Q: What does r2SCAN give for tetragonal VNbMo2O10 (P4mm, #99) (+3.6% shear, axes [001] and [100])?
A: The magnetization M is 0.01 μB/atom.

Q: What does vdW-DF-cx give for rhombohedral Mn2P2S3Se3 (R3, #146) ((0001)-plane biaxial strain: +2%)?
A: The magnetization M is 0.00 μB/atom.

Q: What does PBEsol give for Pt2MnSe3 (P-3m1) (on the lattice of Pt2HgSe3)?
A: The magnetization M is 0.80 μB/atom.

Q: What does r2SCAN give for orthorhombic La4FeCoO8 (Cmmm, #65)?
A: The magnetization M is 0.14 μB/atom.

Q: What does LDA give for orthorhombic RhCo11 (Pmm2, #25) (under 5 GPa)?
A: The magnetization M is 1.40 μB/atom.

Task: estimate the PBE+U result for orthorhombic LiSrV2O6 (Cmmm, #65).
Answer: magnetization M 0.10 μB/atom

Task: estimate the r2SCAN result for MnCuAlSn (P4mm) (+3.6% biaxial strain in the (001) plane).
Answer: magnetization M 0.00 μB/atom

Task: estimate the WC result for trigonal RhCo (P3m1, #156) (P3m1 chemical order, 38% hetero-pairs).
Answer: magnetization M 1.04 μB/atom

Q: What does PBE give for rhombohedral BaFe2TiO6 (R3, #146) (+2% strain applied along the [0001] axis)?
A: The magnetization M is 0.00 μB/atom.

Task: estimate the WC result for orthorhombic TaTiO4 (Cmmm, #65) (+1.5% biaxial strain parallel to (100), zero out-of-plane strain).
Answer: magnetization M 0.12 μB/atom

Task: estimate the PBEsol result for tetragonal Fe4CoNi3 (I4/mmm, #139).
Answer: magnetization M 1.65 μB/atom

Q: What does revTPSS give for tetragonal LaScNiO4 (I4mm, #107) (under 6 GPa)?
A: The magnetization M is 0.06 μB/atom.